clean Mo(110) surface, reaction Mo(NtBu)2(NMe2)2 → Mo(NtBu)(NMe2)2* + NtBu* (Mo(NtBu)2(NMe2)2 = bis(tert-butylimido)bis(dimethylamido)molybdenum) at a full inhibitor layer of acetic acid (bound by AcOH → C2H3O* + O* + ½ H2; 3.9 per nm²), less one molecule per cell,, slab cell with a surface area of 1.54 nm² by rev-vdW-DF2//r2SCAN+rVV10 (remark: not checked against measurements; the inhibitors move aside, over an unknown barrier) -> reaction energy before product desorption, relative to the separated reactants -1.01 eV
the reaction CH4* → CH3* + H* on Al/Sc-terminated Al3Sc(111) by r2SCAN+rVV10//rev-vdW-DF2 (remark: not checked against measurements) -> reaction energy with each species adsorbed separately -0.02 eV
amorphous Si$_{42}$C$_{10}$O$_{64}$ cell representing H-free SiOC with 9 at.% C, reaction Si-O + NH3 → Si-NH2 + H-O of one molecule with one Si-O bond, attack on Si bonded to 4 O, cleaving one typical 1.61 Å bond to O that bridges 2 Si at 129° by r2SCAN+rVV10 (remark: this method missed its lab check on reaction energies; the glass is a bond-switching model; the attacked bond doesn't fully break) -> ΔE$_{rxn}$ (vs. free molecule + empty glass, negative = favourable) 0.81 eV
(111) surface of silicon with one H atop every top-layer Si atom, etch step (*Si)2SiBr2 + Br2(g) → (*Si)SiBr3 + *SiBr (Br2 breaking the Si-Si back bond; once the site has reacted with 1 HBr), A = 1.15 nm² per surface cell by ωB97M-V//r2SCAN+rVV10 (remark: not checked against measurements; a ligand bridges two atoms, which the equation doesn't show; other bonds change too) -> energy of the product relative to the separated reactants 0.05 eV
α-cristobalite SiO2(101) with 4.9 single silanols per nm², reaction O-SiH(NMe2)2* + OH → O-Si(NMe2)2* + H2O (hydrogen abstraction by a radical; following O-H* + SiH(NMe2)3 → O-SiH(NMe2)2* + HNMe2; the grafted Si is bonded to one O of the surface), 1.63 nm² cell by RPBE//r2SCAN+rVV10 (remark: not checked against measurements) -> ΔE$_{rxn}$ (separated reactants → separated products) -1.26 eV, ΔE (separated reactants → adsorbed products, before desorption) -1.34 eV, energy of desorption of the volatile reaction product 0.08 eV
the reaction SiClOCH3* → SiOCH3* + Cl* on Si-terminated TaSi2(10-12) by RPBE//rev-vdW-DF2 (remark: not checked against measurements) -> reaction energy with each species adsorbed separately -0.51 eV
bare C54-phase TiSi$_2$(001), reaction [C4H7O]* + Ru(tmm)(CO)3 → [C4H7O]Ru(tmm)(CO)2* + CO (Ru(tmm)(CO)3 = tricarbonyl(trimethylenemethane)ruthenium) at a full inhibitor layer of butanal (bound by butanal → C4H7O* + H*; 3.8 per nm²), slab cell with a surface area of 1.57 nm² by optB88-vdW//r2SCAN+rVV10 (remark: not checked against measurements; the slab has a lower form) -> reaction energy before product desorption, relative to the separated reactants -0.13 eV, ΔE$_{rxn}$ (separated reactants → separated products) 0.80 eV
the reaction CHCHCHCHCH* + O* → CHCHCHCHC* + OH* on Ru(10-11) by rev-vdW-DF2 (remark: not checked against measurements) -> reaction energy with each species adsorbed separately -0.10 eV
H–N bond scission of NH* to H* + N* over Cu(111) by r2SCAN+rVV10//rev-vdW-DF2 (remark: not checked against measurements) -> reaction energy with each species adsorbed separately 1.18 eV
4H-SiC(11-20), otherwise H-terminated, reaction SiHCl(g) → SiHCl* (addition to dangling bonds; one Si atom bonds to the bare site) at a bare Si atom, H on an adjacent C, 1.07 nm² surface cell by r2SCAN+rVV10 (remark: not checked against measurements) -> E(product) − E(separated reactants) -2.39 eV
elementary step CH$_2$CHCHO* + * → CH$_2$CHCO* + H* on Rh(111) by RPBE//rev-vdW-DF2 (remark: not checked against measurements) -> reaction energy with each species adsorbed separately -0.26 eV
CH$_2$C(a) → CH$_2$(a) + C(a) on the tungsten (110) surface by optB88-vdW//rev-vdW-DF2 (remark: not checked against measurements) -> reaction energy with each species adsorbed separately -0.26 eV
the reaction Ta(CH3O)3* → Ta(CH3O)2* + CH3O* on N-terminated ε-TaN(10-11) by RPBE//rev-vdW-DF2 (remark: this method puts whole depositions too far uphill) -> reaction energy with each species adsorbed separately -0.51 eV
decomposition of chemisorbed or physisorbed TiCl$_3$ to surface-bound TiCl$_2$ and Cl on N/Ti-terminated TiN(100) by RPBE//rev-vdW-DF2 (remark: this method puts whole depositions too far uphill) -> reaction energy with each species adsorbed separately 0.41 eV
amorphous Si$_3$N$_4$ with 4.3×10¹⁴ cm⁻² NH$_2$ and 4.3×10¹⁴ cm⁻² NH, reaction [C5H7O2]* + Ru(C6H6)(chd) → [C5H7O2]Ru(C6H6)* + chd (Ru(C6H6)(chd) = (benzene)(1,3-cyclohexadiene)ruthenium) at a full inhibitor layer of acetylacetone (enol) (bound by Hacac + NH2* → C5H7O2* + NH3; 3.4 per nm²), less one molecule per cell,, slab cell with a surface area of 1.16 nm² by optB88-vdW//r2SCAN+rVV10 (remark: not checked against measurements; its edge-sharing tetrahedra may be unusually reactive; one patch of a glass that a learned potential made; the slab has a lower form) -> ΔE$_{rxn}$ (separated reactants → separated products) 1.19 eV
OH-terminated amorphous HfO$_2$ (6.7 OH nm⁻²), reaction O-[C3H9Si]* + Hf(NMe2)4 → O-Hf(NMe2)3* + [C3H9Si]NMe2 (Hf(NMe2)4 = tetrakis(dimethylamido)hafnium) at a full inhibitor layer of hexamethyldisilazane (bound by SiMe3(NHSiMe3) + H* → SiC3H9* + SiC3H11N; 2.5 per nm²), slab cell with a surface area of 1.19 nm² by HSE06-D3(BJ)//r2SCAN+rVV10 (remark: not checked against measurements; one patch of a glass that a learned potential made; other bonds change too) -> reaction energy before product desorption, relative to the separated reactants -0.30 eV, ΔE$_{rxn}$ (separated reactants → separated products) -0.28 eV
RhCl* ⟶ Rh* + Cl* at the Si-terminated RhSi(011) surface (MnP structure, lattice constants b < a < c) by RPBE//rev-vdW-DF2 (remark: this method puts whole depositions too far uphill) -> reaction energy with each species adsorbed separately -0.12 eV
hydroxylated wurtzite ZnO(0001), with 5.6 bridging OH per nm², reaction O-H* + ZrCp(NMe2)3 → O-Zr(C5H5)(NMe2)2* + HNMe2 (first ligand exchange), 1.08 nm² cell by rev-vdW-DF2//r2SCAN+rVV10 (remark: not checked against measurements; other bonds change too; the polar slab has an unscreened field) -> ΔE$_{rxn}$ from the separated reactants to the separated products -1.86 eV, reaction energy ΔE, separated reactants → adsorbed products (before desorption) -2.18 eV, desorption energy of the volatile product 0.32 eV
Si$_{0.5}$Ge$_{0.5}$(100)-(2×1), with one F on each dimer atom, etch step (*Ge)(*Si)SiF2 + F(g) → (*Si)SiF3 + *Ge• (F• breaking the Si-Ge back bond, from the Si side; once the site has reacted with 1 F2), starting bonds around one Si of the site, in Å: r(Si–F) = 1.59 and 1.59, r(Si–Si) = 2.34, r(Si–Ge) = 2.38, lateral cell area 1.22 nm² by RPBE//r2SCAN+rVV10 (remark: not checked against measurements; its electronic state is in doubt; one random arrangement of the alloy) -> energy of the product relative to the separated reactants -3.74 eV
conversion of an adsorbed C6 ring into an adsorbed C6 chain on the Al termination of Al$_3$Ta(110), chain-C6: a chain of bare carbon atoms, ring-C6: a ring of bare carbon atoms by optB88-vdW//rev-vdW-DF2 (remark: not checked against measurements) -> reaction energy with each species adsorbed separately -0.63 eV
reaction MoCp(NH)* + H* → Mo(NH)* + CpH* on Mo/N-terminated β-Mo2N(001) by RPBE//rev-vdW-DF2 (remark: this method puts whole depositions too far uphill; the program warned about an electronic state) -> reaction energy with each species adsorbed separately 1.58 eV
amorphous-phase HfSiO$_4$, reaction Hf-O + HCl → Hf-Cl + H-O of one molecule with one Hf-O bond, one site selected for low TS energy, d(Hf–O) = 2 Å, ∠Hf–O–Si = 164°, attacked Hf with 6 O neighbors, leaving O with 1 Si and 1 Hf by rev-vdW-DF2 on r2SCAN+rVV10 geometries (remark: the same calculation in r2SCAN+rVV10 missed its lab check on reaction energies; a learned potential made the glass; other bonds change too; the search is unsure in glasses with a metal; the molecule falls apart with no barrier; the attacked bond doesn't fully break) -> ΔE$_{rxn}$ (vs. free molecule + empty glass, negative = favourable) -0.71 eV
bare GaP(110), reaction Bi (adatom) + P (top layer) → Bi (top layer) + P (adatom) (an adatom's exchange into the top layer), lateral cell area of 1.25 nm² by HSE06-D3(BJ)//r2SCAN+rVV10 (remark: not checked against measurements) -> reaction energy 1.14 eV, reaction energy for forming the product at the most favorable site found 1.04 eV
elementary step cyclo[CH$_2$CH$_2$CH$_2$CHCH]* → cyclo[CH$_2$CH$_2$CHCHCH]* + H* on the Ir(111) surface by optB88-vdW//rev-vdW-DF2 (remark: not checked against measurements) -> reaction energy with each species adsorbed separately -0.17 eV